Q: What does rev-vdW-DF2 give for a tin dopant on a silver site (site 1 of 2) in orthorhombic Ag₃PS₄ in Pmn2₁ (sublattice concentration 1/12) (remark: doubtful: it includes the strain energy of another functional's geometry)?
A: The substitution energy is 0.37 eV.

Q: What does MS-PBEl give for a silicon dopant on a nitrogen site (site 1 of 3) in monoclinic YSc₃In₂N₆ in C2 (sublattice concentration 1/18) (remark: doubtful: it includes the strain energy of another functional's geometry)?
A: The substitution energy is 5.22 eV.

Task: estimate the PBEsol result for a chlorine dopant on a sulfur site in monoclinic MgCu₂SiSSe₃ in Cm (sublattice concentration 1/4).
Answer: substitution energy 1.16 eV

Task: estimate the MS0 result for a gold dopant on a germanium site in scheelite HfGeO₄ (sublattice concentration 1/4) (remark: doubtful: it includes the strain energy of another functional's geometry).
Answer: substitution energy 7.17 eV

Task: estimate the SOGGA result for a lanthanum dopant on a hafnium site in hexagonal Hf₂Cr₃Si in P6₃/mmc (sublattice concentration 1/12) (remark: doubtful: it includes the strain energy of another functional's geometry).
Answer: substitution energy 2.44 eV

Task: estimate the rev-vdW-DF2 result for a bromine dopant on a sulfur site in monoclinic Na₂Al₂SSe₃ in C2 (sublattice concentration 1/6) (remark: doubtful: it includes the strain energy of another functional's geometry).
Answer: substitution energy 1.88 eV

Task: estimate the PBEsol result for an iron dopant on a gold site in cubic Pt₃Au in Pm3̄m (sublattice concentration 1/8).
Answer: substitution energy -1.02 eV

Task: estimate the PBEsol result for As substituting for S (site 1 of 4) in Tl3Cu3Ta2S8 in P1 (1 in 16).
Answer: substitution energy 2.09 eV

Q: What does SOGGA11 give for Sn substituting for Ta in TiTa2Mo in Immm (1 in 18) (remark: doubtful: it includes the strain energy of another functional's geometry)?
A: The substitution energy is -0.27 eV.

Q: What does MACE-MPA-0+D3(BJ) (machine-learned potential) give for Cr substituting for Sb (3-fold site) in Sb2AsS2 in C2/m (1 in 12)?
A: The substitution energy is 0.71 eV.

Q: What does N12 give for a silicon dopant on a gallium site in cubic V₃Ga₂C in P4₁32 (sublattice concentration 1/8) (remark: doubtful: it includes the strain energy of another functional's geometry)?
A: The substitution energy is -0.33 eV.

Q: What does r²SCAN+rVV10 give for a palladium dopant on a copper site in hexagonal SrCuAs in P6₃/mmc (sublattice concentration 1/8)?
A: The substitution energy is -0.51 eV.

Task: estimate the r²SCAN+D3(BJ) result for an antimony dopant on an aluminum site (6-fold site) in trigonal Cu₂Al₃ in P3̄m1 (sublattice concentration 1/18) (remark: doubtful: it includes the strain energy of another functional's geometry).
Answer: substitution energy 1.94 eV

Task: estimate the SG4 result for a gold dopant on a magnesium site (next to 2 Ga, 8 Mg and 2 Zn) in orthorhombic Mg₆ZnGa in Fmmm (sublattice concentration 1/24) (remark: doubtful: it includes the strain energy of another functional's geometry).
Answer: substitution energy -0.85 eV

Q: What does PBEsol give for La substituting for Sr (next to 4 In and 3 Sn) in Sr2InSn in P21/m (1 in 16)?
A: The substitution energy is -0.11 eV.

Task: estimate the PET-OMat-S (machine-learned potential) result for a zinc dopant on an indium site (site 1 of 4) in triclinic In₄GaP₂Sb₃ in P1 (sublattice concentration 1/16).
Answer: substitution energy 0.18 eV